Calculated properties

HSE06 run on inverse Heusler Fe2CoSi (F-43m), +1.5% biaxial strain in the (001) plane finished: volume per atom = 11.3 A^3/atom
r2SCAN+D3(BJ)-ATM run on B2AsP (P-4m2), 1 + 1 superlattice finished: average high-frequency dielectric constant = 9.061, long-wavelength refractive index n∞ averaged over polarisation directions = 3.010
HSE06 run on Ti₃Ni₃InGa₂ intermetallic (Amm2) finished: volume per atom = 14.3 A^3/atom
MS0 run on VWIrCu (Pmmm) finished: density of states N(E) averaged over approximately EF ± 0.2 eV = 0.539 states/eV per atom, avg. Fermi velocity vF = 4.852 10⁵ m/s
r2SCAN run on tantalum boride Ta₃B₂ (P4/mbm) finished: volume per atom = 12.6 A^3/atom
r2SCAN run on WV3S8 (P-6m2), on the lattice of WMo3S8 finished: magnetic moment per atom = 0.24 μB/atom
r2SCAN run on Al₅C₃N (P6₃mc), +3% (10-10) biaxial strain finished: energy relative to the unstrained structure = 23.23 meV per atom, average of the two in-plane principal stresses (tension taken as positive) = 10.50 GPa
r2SCAN run on lanthanum zinc hafnium oxide La₂ZnHfO₆ (R-3) finished: enthalpy of formation = -3.31 eV atom⁻¹